First-principles data

methylated a-SiO2 slab modeling SiOCH, bearing 2.8 Si-CH3 groups and 1.4 OH groups per nm², reaction O-H* + CoCp2 → O-Co(C5H5)* + CpH (CoCp2 = bis(cyclopentadienyl)cobalt), 1.45 nm² of surface per supercell by HSE06-D3(BJ)//r2SCAN+rVV10 (remark: r2SCAN+rVV10 missed its lab check on barriers; a spin crossing wasn't calculated; its electronic state is in doubt; one patch of a glass that a learned potential made; the slab may have a lower form) → activation barrier (from the adsorbed state) 1.10 eV, transition-state energy (relative to the separated reactants) 0.36 eV
dimer-reconstructed Si(100)-(2×1) surface with each dimer atom capped by one H, etch step H2O2(g) → H2O (near the surface, with no covalent bond to it) + O (on the site's own Si and its neighbour Si), with the surface's Si-Si (the named bond) parted (the first reaction of H2O2 near the Si-Si dimer bond of (*Si)2(*SiH)Si(OH)), periodic surface cell, 1.18 nm² in area by ωB97M-V//r2SCAN+rVV10 with a CCSD(T) cluster correction (remark: r2SCAN+rVV10 missed its lab check on barriers; another bond may react more easily) → activation barrier (from the adsorbed state) 1.00 eV, transition-state energy (relative to the separated reactants) 0.58 eV, reverse barrier 6.50 eV